DFT (r2SCAN) predicts that La3Cu (Cmcm) has a nearest neighbours (La–Cu) of 3.02 Å.

DFT (r2SCAN) gives TaB2 (I41/amd) a nearest neighbours (B–B) of 1.79 Å and a nearest neighbours (Ta–B) of 2.40 Å.